DFT results

Within rev-vdW-DF2, the reaction cyclo[CH(SiH3)CHCHCHCH]* → cyclo[CH(SiH2)CHCHCHCH]* + H* on Si-terminated HfSi(210) (axes b < c < a) (remark: the saddle has no imaginary mode on a rigid slab) is found to have a Si-H distance in the transition state (breaking bond) of 1.84 Å, a net Bader charge on the adsorbate in the transition state of -1.41 e and a zero-point correction to the forward barrier of -0.07 eV.
Within rev-vdW-DF2, the reaction Si$_3$H$_8$* → SiH$_3$SiH$_2$SiH$_2$* + H* on Ru/Si-terminated CsCl-type RuSi(110) with 3.1 PF$_3$ per nm² preadsorbed (0.97 nm² cell) is found to have a Si-H distance in the transition state (breaking bond) of 1.78 Å, a magnitude of the transition state's imaginary frequency (rigid slab) of 57 cm-1, a net Bader charge on the adsorbate in the transition state of 0.37 e and a zero-point correction to the forward barrier of -0.10 eV.
Within rev-vdW-DF2, the reaction SiHCl3* → SiCl3* + H* on Si-terminated tetragonal MoSi2(112) precovered with 6.5 Br per nm² (1.24 nm² cell) (remark: the layer has a lower arrangement that the search missed; the surface itself rearranges; counts from the reactant's rearranged layer; the top may be too high, as its layer is in a higher form than the reactant's) is found to have a Si-H distance in the transition state (breaking bond) of 1.88 Å, a magnitude of the transition state's imaginary frequency (rigid slab) of 198 cm-1, a net Bader charge on the adsorbate in the transition state of -0.36 e and a zero-point correction to the forward barrier of -0.07 eV.